First-principles data

formula; symmetry; method; states at the Fermi level [per eV per atom]
AuIrTe4; P2/m, #10; r2SCAN+rVV10; 0.14